- P4O3S6 (space group P21/m): r²SCAN+rVV10 m<sub>e</sub>* (6° from [101]) 1.1 m_0, b-axis electron effective mass 2.6 m_0, effective electron mass m*<sub>e</sub> (∥ [10−1]) 18 m_0
- MgVBO<sub>4</sub> (space group #63): r²SCAN+U magnetic moment per atom 0.0 μ_B/atom
- Ni<sub>2</sub>MnS<sub>4</sub> (space group #74): HSE06 calculated bandgap 0.0 eV
- Mn2PtGa (space group P4/mmm): r²SCAN with spin–orbit coupling MAE density 9.72 MJ/m³, magnetocrystalline anisotropy energy 1.8 meV per magnetic atom